Formula	Case	Theory	Remark	Atomic spin population (Voronoi partitioning) [electrons]	net s-electron spin within the atom's projector augmented-wave sphere [electrons]	Spin-up minus spin-down p occupation in the atom's PAW sphere [electrons]	N_d↑ − N_d↓ in the atom's PAW sphere [electrons]
Si	substitutional copper impurity (Cu_Si), charge 0, spin 1/2, about Cs symmetry, nucleus: Si with 3 Si at 2.34 to 2.37 Å and 1 Cu at 2.37 Å, with the most spin, mean of 2 alike	HSE06	not the lowest state that a search found; not HSE06's ground state; may be spin-contaminated; sensitive to the k-mesh	0.211	0.014	0.084	0.001